Calculated properties

- TlLa2NpO8 (P2/m): r2SCAN shifted to the HSE06 gap direct-transition absorption onset at α = 1 × 10⁴ cm⁻¹ 2.98 eV, calculated absorption onset energy minus bandgap 0.38 eV, direct-transition absorption onset at α = 10 × 10⁴ cm⁻¹ 3.06 eV, 589 nm absorption coefficient due to k-conserving transitions 0.00 per μm, ideal solar cell efficiency for a 0.5 μm thick absorber with direct absorption only 4.5 %
- PbCdI2Br2 (C2/m, no. 12): r2SCAN+rVV10 shifted to the HSE06 gap direct-transition absorption onset at α = 1 × 10⁴ cm⁻¹ 3.77 eV, calculated absorption onset energy minus bandgap 0.42 eV, direct-transition absorption onset at α = 10 × 10⁴ cm⁻¹ 3.90 eV, 589 nm absorption coefficient due to k-conserving transitions 0.00 per μm, ideal solar cell efficiency for a 0.5 μm thick absorber with direct absorption only 0.3 %
- TlNiSbCl6 (P312, no. 149): r2SCAN+U+rVV10 shifted to the HSE06 gap direct-transition absorption onset at α = 1 × 10⁴ cm⁻¹ 3.31 eV, calculated absorption onset energy minus bandgap 0.19 eV, direct-transition absorption onset at α = 10 × 10⁴ cm⁻¹ 4.38 eV, 589 nm absorption coefficient due to k-conserving transitions 0.00 per μm, ideal solar cell efficiency for a 0.5 μm thick absorber with direct absorption only 1.3 %
- Rb2KNpF8 (I-4m2, no. 119): r2SCAN shifted to the HSE06 gap direct-transition absorption onset at α = 1 × 10⁴ cm⁻¹ 5.26 eV, calculated absorption onset energy minus bandgap 1.88 eV, direct-transition absorption onset at α = 10 × 10⁴ cm⁻¹ 5.65 eV, 589 nm absorption coefficient due to k-conserving transitions 0.00 per μm, ideal solar cell efficiency for a 0.5 μm thick absorber with direct absorption only 0.2 %
- K3TlCl4 (I4/mmm, no. 139): r2SCAN shifted to the HSE06 gap+SOC direct-transition absorption onset at α = 1 × 10⁴ cm⁻¹ 3.77 eV, calculated absorption onset energy minus bandgap 0.00 eV, direct-transition absorption onset at α = 10 × 10⁴ cm⁻¹ 4.61 eV, 589 nm absorption coefficient due to k-conserving transitions 0.00 per μm, ideal solar cell efficiency for a 0.5 μm thick absorber with direct absorption only 0.3 %
- C18H48Ge4Si (R3, no. 146): r2SCAN+rVV10 shifted to the HSE06 gap direct-transition absorption onset at α = 1 × 10⁴ cm⁻¹ 5.77 eV, calculated absorption onset energy minus bandgap 0.10 eV, direct-transition absorption onset at α = 10 × 10⁴ cm⁻¹ 6.09 eV, 589 nm absorption coefficient due to k-conserving transitions 0.00 per μm, ideal solar cell efficiency for a 0.5 μm thick absorber with direct absorption only 0.0 %
- PbV(PO4)2 (C2/m, no. 12): r2SCAN+U shifted to the HSE06 gap direct-transition absorption onset at α = 1 × 10⁴ cm⁻¹ 3.82 eV, calculated absorption onset energy minus bandgap 0.83 eV, direct-transition absorption onset at α = 10 × 10⁴ cm⁻¹ 3.99 eV, 589 nm absorption coefficient due to k-conserving transitions 0.00 per μm, ideal solar cell efficiency for a 0.5 μm thick absorber with direct absorption only 1.4 %
- FrAlSe2 (C2/c): r2SCAN+rVV10 shifted to the HSE06 gap direct-transition absorption onset at α = 1 × 10⁴ cm⁻¹ 4.20 eV, calculated absorption onset energy minus bandgap 0.59 eV, direct-transition absorption onset at α = 10 × 10⁴ cm⁻¹ 4.61 eV, 589 nm absorption coefficient due to k-conserving transitions 0.00 per μm, ideal solar cell efficiency for a 0.5 μm thick absorber with direct absorption only 0.0 %
- KPuSn2Br8 (P2/m, no. 10): r2SCAN+rVV10 shifted to the HSE06 gap direct-transition absorption onset at α = 1 × 10⁴ cm⁻¹ 3.03 eV, calculated absorption onset energy minus bandgap 0.30 eV, direct-transition absorption onset at α = 10 × 10⁴ cm⁻¹ 4.54 eV, 589 nm absorption coefficient due to k-conserving transitions 0.00 per μm, ideal solar cell efficiency for a 0.5 μm thick absorber with direct absorption only 2.8 %
- alpha-Ca(BH4)2 (Fddd, no. 70): r2SCAN shifted to the HSE06 gap direct-transition absorption onset at α = 1 × 10⁴ cm⁻¹ 6.85 eV, calculated absorption onset energy minus bandgap 0.57 eV, direct-transition absorption onset at α = 10 × 10⁴ cm⁻¹ 7.21 eV, 589 nm absorption coefficient due to k-conserving transitions 0.00 per μm, ideal solar cell efficiency for a 0.5 μm thick absorber with direct absorption only 0.0 %
- KThReN4 (P2_1/m, no. 11): r2SCAN shifted to the HSE06 gap direct-transition absorption onset at α = 1 × 10⁴ cm⁻¹ 3.62 eV, calculated absorption onset energy minus bandgap 0.16 eV, direct-transition absorption onset at α = 10 × 10⁴ cm⁻¹ 3.72 eV, 589 nm absorption coefficient due to k-conserving transitions 0.00 per μm, ideal solar cell efficiency for a 0.5 μm thick absorber with direct absorption only 0.8 %
- Ba2ZrO4 (Pbam, no. 55): r2SCAN shifted to the HSE06 gap direct-transition absorption onset at α = 1 × 10⁴ cm⁻¹ 4.93 eV, calculated absorption onset energy minus bandgap 0.47 eV, direct-transition absorption onset at α = 10 × 10⁴ cm⁻¹ 5.66 eV, 589 nm absorption coefficient due to k-conserving transitions 0.00 per μm, ideal solar cell efficiency for a 0.5 μm thick absorber with direct absorption only 0.0 %
- C3H4N9O3Rb (P-1): r2SCAN+rVV10 shifted to the HSE06 gap direct-transition absorption onset at α = 1 × 10⁴ cm⁻¹ 3.65 eV, calculated absorption onset energy minus bandgap 0.02 eV, direct-transition absorption onset at α = 10 × 10⁴ cm⁻¹ 5.05 eV, 589 nm absorption coefficient due to k-conserving transitions 0.00 per μm, ideal solar cell efficiency for a 0.5 μm thick absorber with direct absorption only 0.6 %
- NaLi2RhH6 (P-3m1, no. 164): r2SCAN shifted to the HSE06 gap direct-transition absorption onset at α = 1 × 10⁴ cm⁻¹ 4.97 eV, calculated absorption onset energy minus bandgap 1.05 eV, direct-transition absorption onset at α = 10 × 10⁴ cm⁻¹ 5.57 eV, 589 nm absorption coefficient due to k-conserving transitions 0.00 per μm, ideal solar cell efficiency for a 0.5 μm thick absorber with direct absorption only 0.0 %
- C5H9N9 (P2_1/m, no. 11): r2SCAN+rVV10 shifted to the HSE06 gap direct-transition absorption onset at α = 1 × 10⁴ cm⁻¹ 4.57 eV, calculated absorption onset energy minus bandgap 0.20 eV, direct-transition absorption onset at α = 10 × 10⁴ cm⁻¹ 4.63 eV, 589 nm absorption coefficient due to k-conserving transitions 0.00 per μm, ideal solar cell efficiency for a 0.5 μm thick absorber with direct absorption only 0.0 %
- GaSb3(PO4)6 (R3, no. 146): r2SCAN shifted to the HSE06 gap direct-transition absorption onset at α = 1 × 10⁴ cm⁻¹ 5.56 eV, calculated absorption onset energy minus bandgap 0.66 eV, direct-transition absorption onset at α = 10 × 10⁴ cm⁻¹ 5.86 eV, 589 nm absorption coefficient due to k-conserving transitions 0.00 per μm, ideal solar cell efficiency for a 0.5 μm thick absorber with direct absorption only 0.0 %